Computed values

monoclinic I1 O1 V1 (No. 13)
functional: rVV10
mean V-site bond distance (CN = 4): 2.062 Å